According to GGA-PBE, Bi(Si) (site 2 of 2) in Si3GeO8 in Cmmm, #65 (1 in 6) (remark: doubtful: the moment doesn't fit the electron count, so bands are partly filled on this k-mesh) has a calculated largest spacing between adjacent energy levels near the Fermi level of 2.398 eV and a calculated energy separation between the highest filled and lowest empty states of 0.000 eV.
At the GGA-PBE level, Ta substituting for Zr (4-fold site) in Zr3GeO8 in I-42m (1 in 6) shows a calculated largest spacing between adjacent energy levels near the Fermi level of 3.545 eV and a calculated energy separation between the highest filled and lowest empty states of 0.000 eV.